Formula & Space group & Case & Method & Remark & Result \\
\hline
RuAl & Pm$\bar{3}$m, No. 221 & P bound to the Al vacancy, P next to 8 Ru and 6 Al, including the vacancy's formation, P taken from P2 gas, removed Al referred to the pure element & RPBE on rescaled r2SCAN geometries & not checked against measurements & heat of solution without zero-point correction -0.76 eV; ZPE-corrected solution energy (ZPE from r2SCAN) -0.74 eV \\
excess Na atom in non-crystalline TeO$_{2}$ & - & charge +1, Fermi level at mid-gap, mean over cells' lowest sites & HSE06 on r2SCAN geometries & not checked against measurements; a learned potential made the glass & solution energy relative to a free sodium atom -3.34 eV \\
excess Na atom in non-crystalline Ta$_{2}$O$_{5}$ & - & charge +1, Fermi level at mid-gap, mean over cells' lowest sites & r2SCAN+rVV10 on r2SCAN geometries & not checked against measurements; a learned potential made the glass & formation energy with μ_Na = E(bulk Na) -3.25 eV; solution energy relative to a free sodium atom -4.38 eV \\
excess Rh atom in non-crystalline Si$_{3}$N$_{4}$ & - & charge 0, mean over cells' lowest sites & r2SCAN+rVV10 on r2SCAN geometries & not checked against measurements; a learned potential made the glass; the guest binds to a flaw of the glass in some cells & formation energy with μ_Rh = E(bulk Rh) 1.50 eV; solution energy relative to a free rhodium atom -4.29 eV \\
sp²-bonded a-BN & - & one Cl2 molecule, at one cell's lowest site, centred 3.04 Å from the nearest atom of the undisturbed glass, closest contact Cl to B 3.05 Å & PBE0-D3(BJ) on r2SCAN+rVV10 geometries & not checked against measurements; the glass is a bond-switching model; for the intact gas, which may also react with the glass & solution energy E$_{sol}$ (gas-phase reference, negative = bound) -0.46 eV \\
Mo & Im$\bar{3}$m, No. 229 & Cl–vacancy complex, Cl next to 9 Mo, including the vacancy's formation, Cl taken from HCl with release of H2 & r²SCAN & not checked against measurements & heat of solution without zero-point correction 4.15 eV; ZPE-corrected solution energy 4.14 eV \\
excess Cu atom in non-crystalline ZrO$_{2}$ & - & charge +1, Fermi level at mid-gap, mean over cells' lowest sites & r²SCAN & not checked against measurements; a learned potential made the glass & formation energy with μ_Cu = E(bulk Cu) 0.31 eV; solution energy relative to a free copper atom -3.59 eV \\
TiTaN2 & I41/amd & interstitial Cu, an ordered alloy & r²SCAN & not checked against measurements & heat of solution of Cu from bulk copper 7.09 eV \\
an extra Mo atom in amorphous TiB2 & - & relaxed from the largest voids, mean over sites & PBEsol on r2SCAN geometries & not checked against measurements; a learned potential made the glass; the glass settled further at some sites & formation energy with μ_Mo = E(bulk Mo) -0.91 eV \\
Rh & Fm$\bar{3}$m, No. 225 & He interstitial defect ($\mathrm{He_{i}}$), most stable site, He taken from He gas & RPBE on rescaled r2SCAN geometries & not checked against measurements & heat of solution without zero-point correction 5.12 eV; ZPE-corrected solution energy (ZPE from r2SCAN) 5.21 eV \\
excess In atom in non-crystalline Al$_{3}$O$_{3}$N & - & charge +3, Fermi level at mid-gap, mean over cells' lowest sites & r²SCAN & not checked against measurements; a learned potential made the glass & formation energy with μ_In = E(bulk In) 2.27 eV; solution energy relative to a free indium atom -0.12 eV \\
an extra Ir atom in amorphous SiO2 & - & charge 0, mean over cells' lowest sites & DD-PBE0 on r2SCAN geometries & not checked against measurements; a learned potential made the glass & solution energy relative to a free iridium atom -1.43 eV \\
a-HfSiO$_{4}$ & - & one Ne atom, at one cell's lowest site, centred 3.21 Å from the nearest atom of the undisturbed glass, closest contact Ne to O 3.21 Å & r2SCAN+rVV10 & not checked against measurements; a learned potential made the glass & solution energy E$_{sol}$ (gas-phase reference, negative = bound) -0.16 eV; solution-energy zero-point correction ΔE$_{ZPE}$ 0.01 eV \\
an extra Mo atom in amorphous Ni55W45 & - & relaxed from the largest voids, mean over sites & RPBE on r2SCAN geometries & not checked against measurements; a learned potential made the glass & formation energy with μ_Mo = E(bulk Mo) 0.68 eV \\
fluorine-doped silicate glass (SiOF) with 7 at% F (Si$_{36}$F$_{8}$O$_{68}$ supercell) & - & one H2O molecule, at one cell's lowest site, centred 2.54 Å from the nearest atom of the undisturbed glass, closest contact H to F 2.00 Å & rev-vdW-DF2 on r2SCAN+rVV10 geometries & not checked against measurements; the glass is a bond-switching model & solution energy E$_{sol}$ (gas-phase reference, negative = bound) -0.39 eV \\
excess Li atom in non-crystalline Na$_{2}$Si$_{2}$O$_{5}$ & - & charge +1, Fermi level at mid-gap, mean over cells' lowest sites & HSE06 on r2SCAN geometries & not checked against measurements; a learned potential made the glass & solution energy relative to a free lithium atom -4.03 eV \\
Ir & Fm$\bar{3}$m, No. 225 & I interstitial defect ($\mathrm{I_{i}}$), most stable site, I next to 6 Ir, I taken from I2 gas & r²SCAN & not checked against measurements; the small cell strains the interstitial, raising its energy & heat of solution without zero-point correction 12.73 eV; ZPE-corrected solution energy 12.77 eV \\
NbN & P$\bar{6}$m2, No. 187 & W on the Nb site (WNb), rich limits set by the pure elements or spontaneous vacancies, ignoring other compounds & r²SCAN & not checked against measurements & heat of solution of bulk tungsten at the Nb-rich limit 1.50 eV; heat of solution of bulk tungsten at the N-rich limit -1.15 eV \\
W & Pm$\bar{3}$n, No. 223 & Co interstitial defect ($\mathrm{Co_{i}}$) & RPBE on r2SCAN geometries & not checked against measurements & heat of solution of Co from bulk cobalt 4.52 eV \\
RhAl & Pm$\bar{3}$m, No. 221 & B interstitial defect ($\mathrm{B_{i}}$), most stable site, B next to 2 Rh and 4 Al, B taken from B2H6 with release of H2 & r²SCAN & not checked against measurements & heat of solution without zero-point correction 4.16 eV; ZPE-corrected solution energy 3.84 eV \\
TaSi2 & P6222 & Cu on Ta's site, rich limits set by the pure elements or spontaneous vacancies, ignoring other compounds & RPBE on r2SCAN geometries & not checked against measurements & heat of solution of bulk copper at the Ta-rich limit 2.99 eV; heat of solution of bulk copper at the Si-rich limit 1.66 eV \\
amorphous organosilicate dielectric (SiCOH) with a CH$_{2}$ bridge fraction of 0.25 (model composition Si$_{32}$C$_{16}$O$_{48}$H$_{32}$) & - & one CO2 molecule, at one cell's lowest site, centred 2.9 Å from the nearest atom of the undisturbed glass, closest contact O to H 2.66 Å & r2SCAN on r2SCAN+rVV10 geometries & not checked against measurements; the glass is a bond-switching model & solution energy E$_{sol}$ (gas-phase reference, negative = bound) -0.17 eV \\
V$_{2}$AlC & P6$_{3}$/mmc, No. 194 & Cu on the C site ($\mathrm{Cu_{C}}$) & r²SCAN & not checked against measurements & heat of solution of copper (references: bulk Cu, diamond-phase carbon) 5.98 eV \\
PSG with a 1:8 P:Si atomic ratio (modeled as Si$_{32}$P$_{4}$O$_{74}$) & - & one He atom, at one cell's lowest site, centred 2.97 Å from the nearest atom of the undisturbed glass, closest contact He to O 2.98 Å & rev-vdW-DF2 on r2SCAN+rVV10 geometries & not checked against measurements; the glass is a bond-switching model & solution energy E$_{sol}$ (gas-phase reference, negative = bound) -0.05 eV \\